In3Al2P3As2 [Imm2], -2% biaxial strain in the (001) plane by r²SCAN -> strain energy 6.578 meV per atom, mean in-plane stress (negative in compression) -2.195 GPa
TaInSr₂O₆ [C2/m] by PBEsol -> Debye characteristic temperature from elastic data 437.2 K